## SmAuGe (Cmc2_1), biaxially strained by -1% in the (0001) plane
SevenNet-0 (machine-learned potential) results
energy relative to the unstrained cell: 1.258 meV/atom
mean in-plane stress, positive in tension: -0.892 GPa

## HfScIr2 (P42/mmc)
WC results
remark: doubtful: it includes the strain energy of another functional's geometry
energy relative to the Fm-3m order: 7.071 meV/atom

## carbon dioxide-III
HISS results
calculated band gap: 9.33 eV

## Ca2HgO2I2 (C2/m)
HSE06 results
calculated band gap: 3.28 eV

## AsNS2F6 (C2/m)
GLLB-SC results
calculated smallest direct gap: 4.096 eV

## Ni2HfSi (Pmma)
MACE-MPA-0 (machine-learned potential) results
lowest optical phonon at the zone centre (negative if imaginary): -64.46 cm⁻¹

## ordered Pd3Te0.5Se3.5 (Cm)
rVV10 results
calculated band gap: 0.00 eV

## B2 CoFe (Pm-3m), uniaxially strained by -0.8% along [001]
mTASK results
net moment: 2.46 μB per atom
experiment: unstrained CoFe (CuZn type, Pm-3m): saturation moment per atom 2.35 μB (0 K, ordered state)

## HfVBr6 (P-31m), spins parallel
TASK results
largest spin moment on one atom: 2.583 μB

## double perovskite barium magnesium tungstate (Fm-3m)
PBEsol results
elastic Debye temperature: 468.7 K

## tungsten (W) (Pm-3n)
MS1 results
remark: doubtful
density of states within about 0.2 eV of the Fermi level: 0.341 states/eV per atom

## TaNbN2 (P-3m1), +1.5% biaxial strain in the (11-20) plane
optB88-vdW results
remark: doubtful
mean Fermi velocity: 4.239 10⁵ m/s

## Sr4AuAg3 (Pmm2), on the lattice of Sr4AuZn3
PBEsol results
bulk modulus: 36 GPa

## Au2SnSb (P4/mmm), -1.6% uniaxial strain along [110]
MS-PBEl results
calculated band gap: 0.00 eV

## BaAg2SnSe2Te2 (Fmm2)
HSE06 results
volume: 31.5 Å³ per atom

## TiMo5Ir2 (P-4m2)
vdW-DF-C09 results
calculated band gap: 0.00 eV

## chalcopyrite CdSnP2 (I-42d), -1% biaxial strain in the (100) plane
PET-OMat-S (machine-learned potential) results
volume: 26.0 Å³ per atom

## niobium tetrafluoride (NbF4) (I4/mmm), (001) biaxial strain, ε∥ = +3%, ε⊥ = 0
HISS results
density of states within about 0.2 eV of the Fermi level: 0.305 states/eV per atom

## LaRuPb (P4/nmm)
HSE06 results
density of states within about 0.2 eV of the Fermi level: 0.772 states/eV per atom
shear modulus (Hill average): 28.82 GPa
Young's modulus (Hill average): 75.52 GPa
elastic constant C11: 136.9 GPa
elastic constant C12: 64.56 GPa
elastic constant C13: 29.14 GPa

## strontium zirconate (SrZrO3) (Cmcm), at 2.5 GPa
r2SCAN results
mean electron mass: 0.62 electron masses

## Co2Ga2Ge (P-3m1), -1% biaxial strain in the (0001) plane
PET-OMat-S (machine-learned potential) results
volume: 13.6 Å³ per atom

## MoSSe (P3m1)
GFN1-xTB (tight binding) results
remark: doubtful: it relaxed to a cell whose proportions differ from the given one's by over 8%
volume: 18.9 Å³ per atom

## Sb2Se2Te (R3m)
HSE06+D3 results
calculated smallest direct gap: 0.648 eV

## TlIBr6 (P-1), on the lattice of KIBr6
HSE06 results
calculated band gap: 2.53 eV